Simulation summary

1. Si dangling bond (backed by two Si and one O) near the interface of SiO2 on Si(001) (model 3), 0.7 Å into the Si from interface 2, total charge +1, reaction: Si-H → bare Si + H in a nearby bond: r2SCAN + harmonic transition-state theory (remark: one path at one site in one model; only H's modes are counted; no tunnelling; the same calculation in HSE06 missed its lab check) factor by which the reverse reaction is faster with hydrogen than with deuterium at 125 °C 1.7, factor by which the reverse reaction is faster with hydrogen than with deuterium at 400 °C 1.5